DFT results

crystal  space group  system  theory  remark  result
HfZrAs₂S₂  Imm2  -  r²SCAN+SOC  -  DOS within ~0.2 eV of E_F 0.167 states/eV per atom
Ag₄ZnIn₂ intermetallic  C2/m  (100) surface plane, 11.9 Å thick  r2SCAN meta-GGA  doubtful  DOS within ~0.2 eV of E_F 0.411 states/eV per atom
CoCuAl₅ intermetallic  R3m  -  vdW-DF-C09  -  DOS within ~0.2 eV of E_F 0.437 states/eV per atom; spin polarization near the Fermi level -10.34 %; maximum spin magnetic moment on a single atom 0.528 μB
Y3Rh2In  P4/mmm  (110) surface, 9.5 Å film  r2SCAN meta-GGA  doubtful  DOS within ~0.2 eV of E_F 0.705 states/eV per atom